Computed values

[r2SCAN ΔSCF on r2SCAN+rVV10 geometries] uncovered (111) face of rhodium, surface Rh atom (bonded to 9 Rh, and to Co of the adsorbate; level with the adsorbate-free surface's top heavy atom) beside the adsorbed product of the step CoCp(CO)2 → Co(C5H5)(CO)* + CO*, coverage 1.01 × 10¹⁴ cm⁻² (remark: its lab check passed, but had no case like this; the product may have lower forms): BE(Rh 3d5/2) relative to the Fermi edge with single-line experimental calibration = 307.06 eV, Rh 3d5/2 CLS relative to the substrate component = -0.16 eV, initial-state term of ΔE_B(Rh 3d5/2) relative to the substrate line = -0.25 eV, final-state component of the Rh 3d5/2 CLS (referenced to the substrate line) = 0.09 eV